Calculated properties

Mg2HgCdS4 [I-42m, #121] was studied in GW (G0W0 from r²SCAN), where its calculated energy gap equals 3.07 eV.
TlMgMnBr5 [C2/c] was studied in HSE06, where its calculated energy gap equals 4.70 eV.
Within HSE06, RhIrO4 [I4_1md, #109] is found to have a calculated energy gap of 0.00 eV.
MgPd2Al2 [P-3m1] was studied in r2SCAN, where its calculated energy gap equals 0.00 eV.
V4Co2Si5 [Ibam, #72] was studied in r2SCAN, where its calculated energy gap equals 0.00 eV.
Within r2SCAN, La2Ni4Ga3Al [P-4m2, #115] is found to have a calculated energy gap of 0.00 eV.
MgFeIrO6 [P-31c, #163] was studied in HSE06, where its calculated energy gap equals 0.00 eV.
Within r2SCAN, RhPSe [Pca2_1, #29] is found to have a calculated energy gap of 1.25 eV.
Tl2Cr2TaSe6 [C2/m, #12] was studied in HSE06, where its calculated energy gap equals 0.29 eV.
RaAl2Si2O8 [P-3, #147] was studied in r2SCAN, where its calculated energy gap equals 5.32 eV.
Within HSE06, C11H12N2S [P-1, #2] is found to have a calculated energy gap of 4.34 eV.
Within HSE06, SrPtSnGe2 [I4mm] is found to have a calculated energy gap of 0.00 eV.
Within r2SCAN, Ta2V3Al [R-3m, #166] is found to have a calculated energy gap of 0.00 eV.
NaCu3F7 [C2/c] was studied in HSE06, where its calculated energy gap equals 4.81 eV.
Within HSE06, Ag2MnCr2Se6 [C2/m, #12] is found to have a calculated energy gap of 0.28 eV.
Within r2SCAN, MgIr2Si2 [P4/nmm, #129] is found to have a calculated energy gap of 0.00 eV.
CaRhIrO6 [P-31c, #163] was studied in HSE06, where its calculated energy gap equals 0.85 eV.
VO(SeO4) [C2/c, #15] was studied in HSE06, where its calculated energy gap equals 2.57 eV.
La4SbP3 [Pmmm, #47] was studied in HSE06, where its calculated energy gap equals 0.00 eV.
Sr2PdIrO6 [C2/m, #12] was studied in HSE06, where its calculated energy gap equals 1.74 eV.
MgGaCrS4 [Imma, #74] was studied in HSE06, where its calculated energy gap equals 2.28 eV.
K3Cu2PdF9 [P4/mmm, #123] was studied in HSE06, where its calculated energy gap equals 3.21 eV.
In experiments on Ag2ZnGeS4 (tetragonal, I-42m), the band gap is 2.5 eV. kesterite Ag2ZnGeS4 was studied in GW (G0W0 from r²SCAN), where its calculated energy gap equals 2.22 eV.
Ba2Pd6PtGe [C2/m, #12] was studied in HSE06, where its calculated energy gap equals 0.00 eV.